Simulation summary

With HSE06, we obtain for Au3 F2 H4 Li3 in Cm, monoclinic a theoretical band gap of 1.75 eV.
Calculations on Ba4 Bi1 O10 Sb3 in P1, triclinic with HISS yield a theoretical band gap of 3.12 eV.
Calculations on Cu1 Ru3 Y2 in R-3m, rhombohedral with OFR2 (remark: doubtful: it includes the strain energy of another functional's geometry) yield an enthalpy of formation of -0.27 eV per atom.
With GGA-PBEsol, we obtain for Co2 Mg1 Nb1 in P4/mmm, tetragonal (cell parameters taken from MgNbPt2) (remark: doubtful) a mean Fermi velocity ⟨vF⟩ of 3.011 10⁵ m/s.
With GGA-PBEsol, we obtain for Ni1 Ti1 Zr2 in P4mm, tetragonal a theoretical band gap of 0.00 eV.
Calculations on Ge1 Nb1 Pt1 in P2_1/m, monoclinic with r²SCAN yield a minimum optical phonon frequency ω_min at the Γ point (imaginary modes negative) of 83.43 cm⁻¹.
Calculations on Au2 Cd1 Pb1 S2 Se2 in Fmm2, orthorhombic with r²SCAN yield an enthalpy of formation of -0.21 eV per atom.
With PBEsol on HSE06 bands+SOC, we obtain for Sc2AlN3 in P-3m1 (-1.5% biaxial strain in the (0001) plane) a directionally averaged electron mobility at 300 K of 737.7 cm²/Vs, a mean mobility of electrons parallel to the strained plane at T = 300 K of 752.3 cm²/Vs, a μn (300 K, normal to strain plane) of 708.4 cm²/Vs, a μh (300 K, directional average) of 416.0 cm²/Vs, a hole mobility at 300 K averaged over directions in the strained plane of 282.7 cm²/Vs and a hole mobility perpendicular to the strained plane at 300 K of 682.6 cm²/Vs.
Calculations on Al3 In1 N3 P1 in Amm2, orthorhombic with HISS yield a N(E) within ~0.2 eV of EF of 0.014 states/eV per atom.
With GGA-PBEsol, we obtain for LiNb3O8 in Cm a ⟨ε∞⟩ of 4.953 and a direction-averaged n(0) of 2.225.
With PBEsol+DMFT, we obtain for Mo4 Rh1 in R-3m, rhombohedral a maximum PM-phase persistent d-shell moment of 0.125 Bohr magnetons, a maximum equal-time d-shell moment of 1.756 Bohr magnetons and a ratio of the quasiparticle effective mass to the band mass of 1.142.
Calculations on Cd2 Mg1 S8 Zn5 in P3m1, trigonal with HSE06 yield a theoretical direct band gap of 2.812 eV.
With SevenNet-0 (machine-learned potential), we obtain for AgLaSn in I4/mmm a volume of 27.7 Å³/atom.
With LDA (VWN), we obtain for LaMgNi2Ga2 in P-3m1 (at 3 GPa) a N(E) within ~0.2 eV of EF of 0.611 states/eV per atom.
Calculations on Pd1 Pt3 Si2 in C222, orthorhombic with r²SCAN (remark: without LO-TO splitting) yield a highest phonon wavenumber at q = 0 (without LO–TO splitting) of 382 cm⁻¹.
Calculations on Al1 Cu1 Ga1 in F-43m, cubic with GGA-PBEsol yield a volume of 15.5 Å³/atom.